Calculated properties

Compound	Space group	Theory	Longest center-to-vertex distance in the Cu coordination polyhedron [angstrom]
YBa2Cu3O7	Pmmm	r²SCAN	2.271